Relaxed structures from a DFT study of La on Ga's site in Ga3AlAs4 (P-43m)

They can include metastable forms and reference structures, such as a clean host or a free molecule. Learned potentials proposed many of the starting structures, and made any amorphous part.

A periodic cell (Al6As24Ga17La), relaxed in r2SCAN with forces of up to 0.23 eV/Å left:
48
Lattice="-5.6712 -5.6712 5.6712 -5.6712 5.6712 5.6712 -5.6712 0 -11.3425" pbc="T T T"
Ga -8.436 0.035 -8.441
As -6.929 1.527 -7.23
As -9.919 -1.414 -7.01
Ga -8.451 2.754 -5.756
Ga -8.416 -2.961 -5.742
Al -5.727 0.033 -5.715
As -9.717 -4.636 -4.463
As -9.914 1.362 -4.267
As -7.139 -1.414 -4.23
As -4.253 1.353 -4.229
La -10.705 -2.236 -3.428
Ga -11.31 2.826 -2.889
Ga -5.69 -2.777 -2.783
Ga -2.828 -0.024 -2.806
Ga -8.437 0.081 -2.697
As -12.697 1.36 -1.497
As -7.115 -4.243 -1.419
As -4.272 -1.393 -1.372
As -7.025 1.486 -1.358
As -9.957 4.222 -1.398
As -9.72 -1.223 -1.024
Al -5.684 -0.01 0.048
Ga -8.544 2.834 0.027
Ga -8.434 -2.884 0.143
Al -11.377 0.059 0.12
As -12.744 -1.506 1.41
As -4.248 1.374 1.432
As -7.111 4.272 1.393
As -7.078 -1.396 1.508
As -9.973 1.486 1.49
Ga -5.679 2.836 2.739
Ga -11.308 -2.851 2.803
Ga -8.559 0.016 2.848
Ga -5.68 -2.788 2.904
Ga -14.111 -0.136 2.878
As -9.982 -1.409 4.225
As -7.144 1.511 4.172
As -4.278 4.166 4.198
As -7.09 -4.261 4.273
Ga -8.61 -2.871 5.606
Al -5.79 0.106 5.573
Al -5.704 5.545 5.598
Al -11.371 0.02 5.665
Ga -8.551 2.828 5.696
As -7.416 -1.195 6.854
As -10.015 1.472 7.112
As -7.117 4.224 7.098
Ga -8.636 0.047 8.512

A periodic cell (Al6As24Ga17La, charge +2), relaxed in r2SCAN with forces of up to 0.19 eV/Å left:
48
Lattice="-5.6712 -5.6712 5.6712 -5.6712 5.6712 5.6712 -5.6712 0 -11.3425" pbc="T T T"
Ga -8.466 -0.037 -8.508
As -9.867 -1.473 -7.089
As -7.067 1.371 -7.102
As -9.933 4.196 -7.077
Ga -8.495 -2.948 -5.659
Al -5.681 -0.042 -5.685
Ga -8.52 2.714 -5.685
Al -11.325 5.646 -5.647
As -7.069 -1.487 -4.262
As -12.739 4.212 -4.252
As -9.962 -4.256 -4.228
As -9.952 1.319 -4.207
As -4.272 1.351 -4.227
Ga -5.667 -2.827 -2.769
La -11.378 -2.033 -2.78
Ga -2.832 -0.062 -2.839
Ga -8.371 0.011 -2.836
Ga -11.339 2.804 -2.832
As -12.726 1.314 -1.462
As -4.239 -1.429 -1.39
As -7.025 1.441 -1.395
As -9.933 4.216 -1.421
As -9.485 -1.135 -0.926
Al -5.655 -0.027 0.018
Ga -8.505 2.827 -0.03
Ga -8.378 -3 0.152
Al -11.364 0.056 0.152
As -12.814 -1.466 1.399
As -4.251 1.38 1.435
As -7.094 4.237 1.392
As -7.034 -1.409 1.49
As -9.897 1.476 1.467
Ga -11.347 -2.835 2.78
Ga -14.229 -0.024 2.817
Ga -8.5 0.002 2.832
Ga -5.666 2.845 2.78
Ga -5.673 -2.844 2.883
As -7.07 -4.322 4.227
As -9.978 -1.41 4.166
As -12.76 1.371 4.234
As -7.107 1.458 4.218
Ga -8.635 -2.99 5.505
Al -5.625 0.036 5.531
Al -11.35 -0.032 5.648
Ga -8.496 2.827 5.696
As -7.5 -1.153 6.607
As -9.989 1.45 7.058
Ga -8.637 0.023 8.487

A periodic cell (Al6As24Ga17La, charge +2, atomic moments summing to 1.2 μB), relaxed in r2SCAN with forces of up to 0.18 eV/Å left:
48
Lattice="-5.6712 -5.6712 5.6712 -5.6712 5.6712 5.6712 -5.6712 0 -11.3425" pbc="T T T"
As -7.354 1.021 -6.824
Al -11.29 -5.644 -5.638
Ga -8.538 -2.909 -5.623
Al -5.593 -0.13 -5.616
Ga -8.598 2.775 -5.601
As -4.24 1.392 -4.266
As -12.713 4.215 -4.282
As -7.056 -1.515 -4.231
As -9.976 1.362 -4.193
As -10.036 -4.166 -4.146
Ga -8.368 0.04 -2.898
Ga -2.818 -0.041 -2.866
Ga -11.365 2.825 -2.796
La -11.834 -2.354 -2.353
As -15.555 -1.428 -1.436
As -4.211 -1.416 -1.409
As -12.759 1.361 -1.424
As -7.001 1.45 -1.438
As -9.883 4.213 -1.446
As -9.537 -1.13 -1.112
Al -5.636 -0.01 -0.018
Ga -8.456 2.824 -0.039
Ga -8.395 -2.932 0.056
Al -11.293 0.108 0.099
As -12.755 -1.432 1.352
As -7.033 -1.41 1.427
As -4.239 1.41 1.408
As -7.064 4.258 1.375
As -9.858 1.486 1.466
Ga -2.887 -0.131 2.748
Ga -5.696 -2.871 2.829
Ga -11.322 -2.818 2.768
Ga -14.223 0.024 2.78
Ga -8.461 -0.003 2.815
Ga -5.647 2.875 2.784
Ga -11.306 2.83 2.911
As -7.067 -4.317 4.22
As -4.257 -1.51 4.239
As -9.928 -1.412 4.171
As -12.74 1.369 4.222
As -7.056 1.461 4.183
Ga -8.569 -2.933 5.529
Al -5.604 0.046 5.544
Al -11.319 -0.024 5.629
Ga -8.459 2.824 5.645
As -7.353 -1.172 6.685
As -9.96 1.465 7.026
Ga -8.586 0.073 8.435

A periodic cell (Al6As24Ga17La, charge -2), relaxed in r2SCAN:
48
Lattice="-5.6712 -5.6712 5.6712 -5.6712 5.6712 5.6712 -5.6712 0 -11.3425" pbc="T T T"
As -9.93 -1.496 -7.07
As -7.227 1.122 -6.979
Ga -8.546 2.71 -5.698
Ga -8.548 -2.933 -5.614
Al -5.68 -0.094 -5.58
As -12.727 4.244 -4.261
As -10.013 -4.21 -4.161
As -7.11 -1.501 -4.188
As -4.238 1.319 -4.196
As -9.974 1.405 -4.236
Ga -2.819 -0.05 -2.793
Ga -8.442 0.079 -2.841
Ga -11.337 2.845 -2.795
Ga -5.679 -2.794 -2.709
La -11.461 -2.249 -2.204
As -6.981 1.493 -1.457
As -15.547 -1.415 -1.439
As -12.757 1.387 -1.432
As -9.882 4.269 -1.435
As -4.257 -1.386 -1.316
Ga -9.237 -3.494 -0.763
As -9.289 -0.905 -0.821
Al -16.953 0.025 0.027
Ga -8.481 2.821 -0.03
Al -5.738 -0.011 0.093
Al -11.238 0.184 0.088
As -12.687 -1.482 1.268
As -7.179 -1.542 1.326
As -4.237 1.423 1.399
As -7.07 4.266 1.392
As -9.89 1.546 1.547
Ga -14.131 -0.027 2.687
Ga -11.265 -2.802 2.777
Ga -5.739 -2.754 2.826
Ga -2.905 -0.1 2.805
Ga -8.373 -0.007 2.768
Ga -5.633 2.881 2.794
As -7.048 -4.295 4.237
As -9.884 -1.376 4.172
As -12.718 1.313 4.216
As -7.05 1.493 4.203
Ga -8.546 -2.874 5.549
Al -5.668 0.037 5.57
Al -11.303 -0.018 5.652
Ga -8.486 2.826 5.682
As -7.186 -1.337 6.819
As -9.964 1.464 7.089
Ga -8.518 0.004 8.383

A periodic cell (Al6As24Ga17La, charge -4), relaxed in r2SCAN:
48
Lattice="-5.6712 -5.6712 5.6712 -5.6712 5.6712 5.6712 -5.6712 0 -11.3425" pbc="T T T"
As -7.081 -1.42 -9.905
Ga -8.45 0.035 -8.423
As -6.984 1.449 -7.129
As -9.956 -1.397 -7.05
Ga -8.336 -2.788 -5.811
Al -5.703 -0.043 -5.684
Ga -8.361 2.81 -5.676
Al -11.321 5.622 -5.662
As -9.845 1.366 -4.31
As -4.232 1.389 -4.285
As -7.091 -1.416 -4.199
La -10.947 -3.065 -3.632
Ga -2.82 -0.005 -2.852
Ga -11.236 2.804 -2.927
Ga -8.538 -0.031 -2.729
Ga -9.239 -5.004 -2.278
As -12.621 1.425 -1.511
As -4.239 -1.426 -1.396
As -7.035 1.424 -1.41
As -7.054 -4.252 -1.345
As -9.952 -1.434 -1.346
As -9.939 4.152 -1.347
Ga -8.46 -2.78 0.039
Al -5.674 -0.02 0.014
Ga -8.514 2.754 0.028
Al -11.401 -0.089 0.054
As -14.818 0.782 0.784
As -4.225 1.361 1.404
As -7.082 4.218 1.396
As -12.859 -1.371 1.537
As -7.088 -1.371 1.502
As -9.967 1.373 1.456
Ga -11.36 -2.836 2.718
Ga -5.644 2.805 2.766
Ga -5.718 -2.823 2.892
Ga -8.552 0.008 2.909
Ga -11.35 2.809 2.882
As -9.976 -1.476 4.243
As -7.104 1.493 4.221
As -4.271 4.155 4.238
As -7.086 -4.287 4.291
Ga -8.531 -2.846 5.681
Al -11.34 -0.014 5.685
Al -5.726 0.084 5.66
Ga -8.516 2.821 5.736
As -7.312 -1.18 6.973
As -10.003 1.439 7.141
Ga -8.592 0.065 8.593

A periodic cell (Al6As24Ga17La, charge -3, atomic moments summing to 0.4 μB), relaxed in r2SCAN:
48
Lattice="-5.6712 -5.6712 5.6712 -5.6712 5.6712 5.6712 -5.6712 0 -11.3425" pbc="T T T"
As -9.925 -1.494 -7.032
As -7.208 1.209 -7.041
Ga -8.562 2.741 -5.731
Al -11.278 -5.634 -5.625
Ga -8.503 -2.943 -5.621
Al -5.7 -0.049 -5.613
As -9.967 1.434 -4.254
As -12.736 4.26 -4.254
As -9.986 -4.192 -4.16
As -7.087 -1.493 -4.206
As -4.264 1.318 -4.173
Ga -8.589 -0.066 -2.854
Ga -2.832 -0.046 -2.786
Ga -11.33 2.859 -2.817
Ga -5.673 -2.78 -2.715
La -11.346 -2.168 -2.2
As -7.06 1.44 -1.502
As -12.712 1.374 -1.442
As -9.89 4.29 -1.441
As -4.268 -1.366 -1.307
Ga -9.233 -3.503 -0.717
As -9.189 -0.941 -0.664
Ga -8.485 2.826 -0.049
Al -5.775 0.012 0.081
Al -11.206 0.151 0.098
As -12.692 -1.472 1.249
As -7.15 -1.528 1.379
As -4.262 1.425 1.401
As -7.083 4.273 1.391
As -9.879 1.555 1.549
Ga -14.118 -0.024 2.685
Ga -11.321 -2.806 2.787
Ga -2.915 -0.086 2.828
Ga -8.383 0 2.794
Ga -5.647 2.886 2.801
Ga -5.718 -2.758 2.862
As -9.912 -1.388 4.178
As -12.714 1.325 4.22
As -7.056 1.498 4.226
As -7.054 -4.298 4.255
Ga -8.559 -2.871 5.56
Al -5.677 0.04 5.604
Al -11.305 -0.01 5.657
Ga -8.492 2.843 5.683
As -7.197 -1.35 6.84
As -9.961 1.477 7.09
Ga -8.51 0.024 8.384
As -9.889 -1.379 9.888

A periodic cell (Al6As24Ga17La, charge -1, atomic moments summing to 0.4 μB), relaxed in r2SCAN with forces of up to 0.16 eV/Å left:
48
Lattice="-5.6712 -5.6712 5.6712 -5.6712 5.6712 5.6712 -5.6712 0 -11.3425" pbc="T T T"
As -9.919 -1.513 -7.089
As -7.255 1.054 -6.911
Ga -8.551 -2.933 -5.584
Al -5.623 -0.128 -5.612
Ga -8.596 2.653 -5.606
As -12.713 4.225 -4.278
As -7.043 -1.514 -4.21
As -9.994 1.333 -4.17
As -10.097 -4.123 -4.102
Ga -2.832 -0.047 -2.878
Ga -5.649 -2.848 -2.753
Ga -8.372 0.02 -2.838
Ga -11.373 2.812 -2.785
La -12.066 -2.112 -2.184
As -15.534 -1.445 -1.441
As -4.225 -1.408 -1.396
As -12.756 1.36 -1.397
As -6.992 1.455 -1.444
As -9.883 4.22 -1.443
As -9.584 -1.247 -1.197
Al -16.933 0.028 0.041
Al -5.638 0.001 0.005
Ga -8.454 2.822 -0.042
Ga -8.373 -2.881 0.06
Al -11.196 0.087 0.081
As -12.761 -1.437 1.31
As -9.911 -4.269 1.393
As -4.212 1.415 1.4
As -7.058 4.27 1.36
As -7.011 -1.419 1.46
As -9.852 1.493 1.485
Ga -14.237 0.042 2.742
Ga -11.341 -2.795 2.753
Ga -2.884 -0.129 2.788
Ga -8.441 -0.004 2.822
Ga -5.636 2.886 2.77
Ga -5.683 -2.865 2.871
As -9.942 -1.406 4.144
As -7.06 -4.359 4.208
As -12.747 1.354 4.229
As -7.029 1.479 4.171
Ga -8.567 -2.912 5.477
Al -5.642 0.036 5.539
Al -11.31 -0.024 5.617
Ga -8.447 2.838 5.635
As -7.298 -1.266 6.65
As -9.962 1.477 7.022
Ga -8.557 0.055 8.348

A periodic cell (Al6As24Ga17La, charge +1, atomic moments summing to 0.6 μB), relaxed in r2SCAN with forces of up to 0.17 eV/Å left:
48
Lattice="-5.6712 -5.6712 5.6712 -5.6712 5.6712 5.6712 -5.6712 0 -11.3425" pbc="T T T"
As -9.891 -1.475 -7.07
As -7.122 1.295 -7.066
Ga -8.494 -2.934 -5.655
Al -5.678 -0.06 -5.669
Ga -8.535 2.728 -5.688
Al -11.329 5.643 -5.661
As -12.75 4.214 -4.261
As -9.948 -4.283 -4.239
As -7.071 -1.483 -4.245
As -9.961 1.345 -4.222
As -4.27 1.363 -4.244
Ga -8.384 0.038 -2.856
Ga -5.658 -2.815 -2.765
Ga -2.835 -0.052 -2.847
Ga -11.346 2.816 -2.832
La -11.41 -2.177 -2.694
As -12.734 1.334 -1.456
As -4.236 -1.42 -1.381
As -7.018 1.449 -1.418
As -9.923 4.216 -1.423
As -9.474 -1.086 -0.95
Al -5.665 -0.02 0.018
Ga -8.499 2.816 -0.024
Ga -8.382 -2.971 0.127
Al -11.343 0.078 0.137
As -12.795 -1.462 1.372
As -4.258 1.387 1.429
As -7.092 4.248 1.377
As -7.038 -1.43 1.482
As -9.902 1.482 1.484
Ga -11.343 -2.821 2.774
Ga -2.84 -0.065 2.824
Ga -14.203 -0.033 2.813
Ga -8.489 -0.003 2.834
Ga -5.67 2.861 2.778
Ga -5.672 -2.842 2.889
As -7.08 -4.316 4.231
As -9.965 -1.422 4.171
As -12.75 1.375 4.23
As -7.081 1.465 4.196
As -4.253 4.212 4.246
Ga -8.628 -2.961 5.522
Al -11.339 -0.026 5.645
Al -5.658 0.034 5.552
Ga -8.494 2.809 5.679
As -7.449 -1.185 6.664
As -9.987 1.451 7.069
Ga -8.614 0.026 8.469

A periodic cell (Al6As24Ga17La, charge +1, atomic moments summing to 0.6 μB), relaxed in r2SCAN:
48
Lattice="-5.6712 -5.6712 5.6712 -5.6712 5.6712 5.6712 -5.6712 0 -11.3425" pbc="T T T"
As -9.929 -1.505 -7.07
As -9.913 4.235 -7.091
As -7.228 1.156 -6.982
Ga -8.568 2.726 -5.663
Al -11.31 -5.657 -5.629
Ga -8.54 -2.932 -5.616
Al -5.665 -0.097 -5.641
As -4.265 1.375 -4.253
As -12.736 4.226 -4.256
As -10.023 -4.195 -4.159
As -7.065 -1.504 -4.23
As -9.974 1.363 -4.207
Ga -8.381 0.049 -2.888
Ga -2.832 -0.046 -2.847
Ga -11.359 2.819 -2.805
Ga -5.657 -2.823 -2.741
La -11.559 -2.261 -2.394
As -4.23 -1.416 -1.381
As -12.755 1.355 -1.43
As -7.02 1.458 -1.423
As -9.908 4.227 -1.431
As -9.44 -1.038 -0.96
Al -5.656 -0.006 0.012
Ga -8.484 2.836 -0.021
Ga -8.379 -2.952 0.117
Al -11.332 0.12 0.15
As -12.782 -1.454 1.364
As -4.252 1.399 1.424
As -7.078 4.254 1.389
As -7.026 -1.421 1.48
As -9.884 1.498 1.496
Ga -11.334 -2.811 2.776
Ga -2.894 -0.116 2.808
Ga -14.231 0.011 2.781
Ga -8.475 0.001 2.845
Ga -5.661 2.86 2.8
Ga -5.674 -2.881 2.878
As -7.09 -4.317 4.242
As -9.955 -1.417 4.179
As -12.755 1.367 4.237
As -7.064 1.457 4.213
Ga -8.605 -2.92 5.541
Al -5.659 0.015 5.581
Al -11.331 -0.022 5.65
Ga -8.473 2.821 5.675
As -7.323 -1.28 6.752
As -9.959 1.443 7.061
Ga -8.576 0.013 8.435

A periodic cell (Al6As24Ga17La, charge +1, atomic moments summing to 0.6 μB), relaxed in r2SCAN with forces of up to 0.21 eV/Å left:
48
Lattice="-5.6712 -5.6712 5.6712 -5.6712 5.6712 5.6712 -5.6712 0 -11.3425" pbc="T T T"
As -7.475 0.955 -6.846
Ga -8.575 -2.91 -5.665
Al -5.642 -0.136 -5.673
Ga -8.66 2.77 -5.648
As -7.082 -1.515 -4.27
As -4.27 1.399 -4.338
As -10.029 -4.236 -4.206
As -10.028 1.365 -4.235
Ga -8.373 0.089 -2.968
Ga -2.856 -0.054 -2.916
Ga -11.407 2.816 -2.824
La -11.616 -2.578 -2.175
As -7.005 1.472 -1.494
As -9.907 4.21 -1.49
As -4.25 -1.423 -1.442
As -12.804 1.366 -1.448
As -9.496 -1.019 -1.126
Al -5.669 -0.005 -0.056
Ga -8.479 2.823 -0.071
Ga -8.405 -2.903 0.004
Al -11.323 0.133 0.06
As -12.752 -1.462 1.29
As -7.081 4.242 1.345
As -7.036 -1.436 1.401
As -4.28 1.411 1.369
As -9.884 1.487 1.437
Ga -11.303 -2.799 2.743
Ga -2.984 -0.174 2.707
Ga -14.213 -0.018 2.719
Ga -5.71 -2.929 2.81
Ga -8.476 -0.012 2.777
Ga -5.683 2.843 2.78
Ga -11.336 2.822 2.878
As -7.13 -4.333 4.192
As -4.333 -1.539 4.218
As -9.914 -1.415 4.161
As -12.764 1.352 4.185
As -7.08 1.425 4.174
Ga -8.559 -2.892 5.551
Al -11.335 -0.035 5.601
Al -5.701 -0.015 5.565
Ga -8.505 2.8 5.609
Al -5.675 5.67 5.657
As -7.184 -1.396 6.873
As -9.956 1.409 7.012
As -7.097 4.203 7.032
Ga -8.538 -0.013 8.381
As -9.926 -1.426 9.87

A periodic cell (Al6As24Ga17La), relaxed in r2SCAN with forces of up to 0.24 eV/Å left:
48
Lattice="-5.6712 -5.6712 5.6712 -5.6712 5.6712 5.6712 -5.6712 0 -11.3425" pbc="T T T"
As -9.899 4.215 -7.1
As -9.955 -1.516 -7.035
As -7.296 1.06 -6.871
Ga -8.52 -2.923 -5.609
Al -5.664 -0.136 -5.58
Ga -8.585 2.723 -5.618
Al -11.322 5.626 -5.647
As -9.968 -4.301 -4.204
As -7.082 -1.515 -4.172
As -9.979 1.352 -4.178
As -4.266 1.375 -4.238
As -12.757 4.198 -4.244
Ga -2.851 -0.052 -2.828
Ga -8.401 0.034 -2.815
Ga -11.37 2.805 -2.784
Ga -5.674 -2.85 -2.719
La -11.669 -2.461 -2.48
As -4.249 -1.428 -1.359
As -12.762 1.348 -1.398
As -7.011 1.449 -1.413
As -9.915 4.198 -1.394
As -9.589 -1.169 -1.092
Al -5.669 -0.015 0.036
Ga -8.494 2.788 0.008
Ga -8.417 -2.907 0.103
Al -11.286 0.065 0.114
As -12.769 -1.461 1.366
As -4.249 1.391 1.445
As -7.096 4.246 1.397
As -7.045 -1.444 1.489
As -9.914 1.472 1.522
Ga -11.341 -2.818 2.799
Ga -14.198 -0.051 2.822
Ga -2.914 -0.149 2.837
Ga -8.482 -0.008 2.85
Ga -5.671 2.863 2.798
Ga -5.704 -2.871 2.904
As -9.952 -1.424 4.199
As -7.065 1.467 4.199
As -7.101 -4.332 4.264
As -12.77 1.354 4.271
Ga -8.597 -2.91 5.573
Al -5.67 0.044 5.587
Al -11.342 -0.034 5.667
Ga -8.498 2.794 5.682
As -7.351 -1.206 6.739
As -9.994 1.445 7.089
Ga -8.578 0.034 8.455

A periodic cell (Al6As24Ga17La), relaxed in r2SCAN with forces of up to 0.17 eV/Å left:
48
Lattice="-5.6712 -5.6712 5.6712 -5.6712 5.6712 5.6712 -5.6712 0 -11.3425" pbc="T T T"
As -9.964 -1.47 -7.037
As -7.275 1.149 -6.902
Ga -8.504 -2.884 -5.641
Al -5.684 -0.087 -5.592
Ga -8.58 2.772 -5.635
As -9.896 -4.352 -4.283
As -7.101 -1.471 -4.178
As -9.979 1.392 -4.199
As -4.269 1.406 -4.244
As -12.768 4.235 -4.243
Ga -2.86 -0.016 -2.828
Ga -8.419 0.079 -2.815
Ga -11.365 2.837 -2.802
Ga -5.682 -2.806 -2.73
La -11.513 -2.519 -2.646
As -4.256 -1.395 -1.361
As -12.757 1.391 -1.412
As -7.025 1.487 -1.408
As -9.931 4.239 -1.398
As -9.604 -1.124 -1.083
Al -5.681 0.016 0.03
Ga -8.515 2.829 0.01
Ga -8.426 -2.866 0.104
Al -11.312 0.093 0.106
As -12.763 -1.444 1.369
As -4.257 1.419 1.434
As -7.106 4.28 1.396
As -7.058 -1.403 1.492
As -9.934 1.503 1.515
Ga -11.338 -2.798 2.8
Ga -14.173 -0.051 2.827
Ga -2.912 -0.095 2.842
Ga -5.677 2.886 2.783
Ga -5.712 -2.833 2.901
Ga -8.506 0.025 2.85
As -9.967 -1.391 4.206
As -7.082 1.503 4.191
As -4.248 4.236 4.231
As -7.111 -4.292 4.265
As -12.78 1.397 4.265
Ga -8.599 -2.865 5.581
Al -5.693 0.083 5.587
Al -11.354 0.008 5.67
Ga -8.509 2.827 5.686
Al -5.669 5.634 5.667
As -7.378 -1.152 6.759
As -10 1.477 7.098
Ga -8.593 0.07 8.482

A periodic cell (Al6As24Ga17La, charge -1, atomic moments summing to 0.4 μB), relaxed in r2SCAN with forces of up to 0.13 eV/Å left:
48
Lattice="-5.6712 -5.6712 5.6712 -5.6712 5.6712 5.6712 -5.6712 0 -11.3425" pbc="T T T"
As -7.266 1.173 -6.99
Ga -8.543 -2.899 -5.679
Ga -8.578 2.75 -5.688
Al -11.332 5.643 -5.68
Al -5.721 -0.095 -5.648
As -9.97 -4.273 -4.27
As -10.003 1.395 -4.253
As -4.28 1.358 -4.276
As -7.114 -1.498 -4.21
Ga -2.844 -0.03 -2.854
Ga -8.429 0.104 -2.907
Ga -11.37 2.828 -2.823
Ga -5.673 -2.804 -2.744
La -11.168 -2.456 -2.282
As -12.788 1.39 -1.457
As -7.006 1.504 -1.484
As -4.254 -1.394 -1.373
As -9.924 4.249 -1.447
As -9.351 -0.805 -0.862
Ga -8.501 -2.975 -0.056
Al -5.717 0.001 -0.002
Ga -8.503 2.825 -0.042
Al -11.357 0.167 0.079
As -12.738 -1.461 1.313
As -7.079 -1.504 1.405
As -4.275 1.401 1.39
As -7.09 4.256 1.373
As -9.933 1.525 1.495
Ga -14.191 -0.022 2.73
Ga -11.287 -2.786 2.771
Ga -2.92 -0.095 2.793
Ga -8.475 -0.006 2.776
Ga -5.673 2.852 2.787
Ga -5.69 -2.865 2.85
As -7.092 -4.31 4.235
As -9.893 -1.41 4.192
As -12.731 1.326 4.208
As -7.084 1.445 4.191
As -4.254 4.228 4.221
As -4.301 -1.471 4.256
Ga -8.539 -2.878 5.592
Al -11.311 -0.028 5.642
Al -5.728 -0.005 5.608
Ga -8.511 2.809 5.654
As -7.161 -1.417 6.939
As -9.944 1.417 7.076
As -7.096 4.228 7.067
Ga -8.523 -0.047 8.419

A periodic cell (Al6As24Ga17La, charge +1, atomic moments summing to 0.6 μB), relaxed in r2SCAN with forces of up to 0.23 eV/Å left:
48
Lattice="-5.6712 -5.6712 5.6712 -5.6712 5.6712 5.6712 -5.6712 0 -11.3425" pbc="T T T"
As -7.261 1.123 -6.987
Al -5.66 -0.103 -5.659
Ga -8.581 2.722 -5.671
Al -11.319 -5.657 -5.643
Ga -8.547 -2.92 -5.638
As -4.27 1.382 -4.278
As -10.026 -4.189 -4.165
As -7.065 -1.506 -4.245
As -9.987 1.358 -4.223
Ga -2.836 -0.045 -2.871
Ga -8.371 0.063 -2.917
Ga -5.65 -2.817 -2.755
Ga -11.366 2.82 -2.817
La -11.609 -2.264 -2.307
As -15.573 -1.426 -1.432
As -4.229 -1.408 -1.396
As -12.763 1.351 -1.444
As -7.002 1.466 -1.447
As -9.904 4.219 -1.447
As -9.414 -1.001 -0.97
Al -5.653 0.002 -0.004
Ga -8.472 2.833 -0.043
Ga -8.382 -2.952 0.081
Al -11.319 0.146 0.14
As -12.772 -1.448 1.328
As -4.255 1.407 1.414
As -7.075 4.256 1.37
As -7.024 -1.424 1.452
As -9.865 1.508 1.489
Ga -11.323 -2.793 2.759
Ga -2.907 -0.133 2.773
Ga -14.227 0.004 2.763
Ga -8.463 -0.003 2.83
Ga -5.659 2.871 2.792
Ga -5.678 -2.892 2.856
As -7.096 -4.323 4.219
As -4.27 -1.504 4.246
As -9.939 -1.412 4.172
As -12.746 1.366 4.211
As -7.057 1.454 4.194
Ga -8.597 -2.923 5.53
Al -11.328 -0.022 5.632
Al -5.669 0.006 5.567
Ga -8.478 2.812 5.646
As -7.281 -1.328 6.766
As -9.955 1.438 7.038
As -7.071 4.211 7.06
Ga -8.56 0.001 8.398

A periodic cell (Al12As48Ga35La), relaxed in r2SCAN with forces of up to 0.14 eV/Å left:
96
Lattice="5.6712 11.3425 5.6712 5.6712 5.6712 -11.3425 -5.6712 11.3425 -5.6712" pbc="T T T"
Ga -0.004 14.184 -14.168
As 4.223 12.798 -12.773
As 1.407 15.615 -12.754
As 4.253 18.433 -12.758
Ga 2.823 14.192 -11.333
Al -0.029 16.946 -11.266
Al 5.669 17.013 -11.339
Ga 2.9 19.863 -11.279
As 4.07 10.114 -10.107
As 1.377 12.8 -9.934
As 7.091 12.755 -9.918
As -1.437 15.556 -9.861
As 4.255 15.6 -9.92
As 1.411 18.433 -9.933
As 7.078 18.422 -9.915
As 4.292 21.281 -9.882
As 7.087 24.11 -9.917
Ga -2.821 11.349 -8.505
Ga 2.777 11.404 -8.517
Ga 0 14.177 -8.488
Ga 5.675 14.178 -8.503
Ga 2.834 17.015 -8.506
Ga 5.672 19.843 -8.495
Ga 2.832 22.692 -8.492
Ga 8.499 22.682 -8.502
La 5.648 8.493 -8.404
As 1.417 9.922 -7.088
As -1.37 12.744 -7.103
As 4.257 12.757 -7.085
As 1.42 15.596 -7.088
As 7.086 15.596 -7.081
As 4.258 18.421 -7.086
As 9.918 18.425 -7.081
As 1.411 21.266 -7.085
As 7.053 21.273 -7.104
As 4.249 24.111 -7.076
As 7.317 10.17 -6.867
As 3.989 6.834 -6.838
Ga 2.824 2.831 -5.653
Ga -2.834 8.505 -5.668
Al 0.012 11.337 -5.664
Ga -2.773 14.177 -5.724
Ga 2.835 14.177 -5.67
Ga 8.511 14.185 -5.66
Al 0.005 17.008 -5.678
Al 5.664 17.003 -5.663
Ga 2.836 19.842 -5.679
Ga 8.451 19.852 -5.714
Al 5.66 22.688 -5.666
Al -0.021 5.676 -5.645
Ga 2.753 8.496 -5.591
Al 5.691 11.413 -5.603
As -4.069 12.578 -4.453
As -1.379 9.896 -4.261
As 4.26 9.922 -4.26
As 1.419 12.758 -4.25
As -1.406 15.6 -4.252
As 1.426 18.414 -4.27
As 4.248 21.265 -4.261
As 1.36 7.082 -4.187
As 7.084 12.815 -4.191
As 4.25 15.588 -4.245
As 9.924 15.609 -4.245
As 7.076 18.427 -4.249
Ga 0.037 19.855 -2.867
Ga -0.004 2.833 -2.823
Ga 2.822 5.67 -2.816
Ga -0.02 8.513 -2.807
Ga 5.668 8.502 -2.832
Ga -2.783 11.294 -2.848
Ga 2.825 11.323 -2.835
Ga 0.007 14.179 -2.829
Ga 5.625 14.167 -2.788
Ga 8.412 16.932 -2.824
Ga 2.835 17.008 -2.832
Ga -2.75 17.088 -2.828
Ga 5.661 19.85 -2.834
As 1.438 21.243 -1.457
As 1.406 4.256 -1.398
As 4.251 7.087 -1.41
As 1.41 9.924 -1.407
As 4.223 12.73 -1.401
As 1.418 15.596 -1.406
As 7.018 15.557 -1.378
As 4.251 18.427 -1.412
As -1.357 18.488 -1.409
Al 0.012 22.63 -0.055
Al -0.019 5.73 -0.043
Ga 2.833 8.506 0.006
Al 5.668 11.338 0.005
Ga 2.824 14.164 0.014
Al 0.009 17.021 0.006
As 4.257 9.922 1.416
As 7.079 12.752 1.43
As 4.242 15.587 1.429
Ga 2.835 11.334 2.836
